crystal & symmetry & method & remark & result \\
\hline
P21/c Ba3As14(011) on P-3m1 La2O2Se(0001) & - & r2SCAN+rVV10 with HSE06 band edges & - & VBO (Ba3As14 relative to La2O2Se) 0.0668 eV; CBO (Ba3As14 relative to La2O2Se) -1.44 eV \\
WSTe/Mo0.75W0.25Te2 vdW heterojunction & - & r2SCAN+rVV10 with HSE06 band edges & this method failed a lab check: barrier for holes & VBO (Mo0.75W0.25Te2 relative to WSTe) -0.339 eV \\
Laves phase Ti2Ni3Si & - & r²SCAN & - & volumetric mass density 6.71 g/cm³; energy relative to the most stable decomposition products 19 meV per atom; cohesive energy per atom 5.30 eV/atom; electronic density of states at the Fermi level N(EF) 0.86 per eV per atom \\
calcium orthogermanate (101) [Pnma]/barium trisulfide (100) [P-42_1m] interface & - & r2SCAN+rVV10 with HSE06 band edges & - & VBO (Ca2GeO4 relative to BaS3) -1.43 eV; CBO (Ca2GeO4 relative to BaS3) 1.57 eV \\
silver iodide (110) [F-43m] covered by tantalum carbide (100) [Fm-3m] & - & r2SCAN+rVV10 & - & closest atomic contact across the interface 2.21 angstrom; interfacial dipole -0.805 eV \\
lead iodide/tin monosulfide vdW heterojunction & - & r2SCAN+rVV10 with HSE06 band edges & - & CBO (PbI2 relative to SnS) -1.30 eV \\
zinc sulfide (111)A [F-43m]/Sr3GaN3(0001) [P6_3/m] interface & - & r2SCAN+rVV10 with HSE06 band edges & - & VBO (ZnS relative to Sr3GaN3) 0.320 eV; CBO (ZnS relative to Sr3GaN3) 2.30 eV \\
Sc4C3(110) [I-43d] covered by tantalum triselenide (001) [P2_1/m] & - & r2SCAN+rVV10 & - & closest atomic contact across the interface 2.63 angstrom; interfacial dipole 2.58 eV \\
hafnium oxide (100) [P4_2/nmc] covered by aluminum nitride (11-20) [P6_3mc] & - & r2SCAN+rVV10 & - & work of separation W_sep 1.93 J/m²; closest atomic contact across the interface 1.80 angstrom; interfacial dipole 1.11 eV \\
SrAu2 & P6/mmm & r²SCAN & - & modulus of elasticity in shear 18 GPa; E 49 GPa \\
zinc germanium arsenide (101) [I-42d] covered by vanadium dihydride (110) [Fm-3m] & - & r2SCAN+rVV10 & this method failed a lab check: work of separation & work of separation W_sep 1.18 J/m² \\
copper(111) [Fm-3m] covered by LiZn(100) [Fd-3m], coincidence cell 3 & - & r2SCAN+rVV10 & - & work of separation W_sep 2.26 J/m²; closest atomic contact across the interface 2.39 angstrom; contact potential difference V_CPD -1.61 eV \\
Fm-3m Ca(111) on P63/mmc BaAgSb(10-10) & - & r2SCAN+rVV10 & this method failed a lab check: work of separation & work of separation W_sep 1.03 J/m² \\
chalcopyrite BeSnAs2 & - & r2SCAN+rVV10 & - & magnetization M 0.0 μB per atom \\
P63/mmc Re(0001) on P213 RuSi(100) & - & r2SCAN+rVV10 with HSE06 band edges & this method failed a lab check: a barrier's change between two metals on one substrate & n-type barrier height 0.429 eV; p-type barrier height 0.267 eV \\
lithium phosphide (10-10) [P6_3/mmc] covered by Rb2HgO2(101) [I4/mmm], coincidence cell 2 & - & r2SCAN+rVV10 & - & work of separation W_sep 0.624 J/m²; closest atomic contact across the interface 1.87 angstrom; interfacial dipole -1.21 eV \\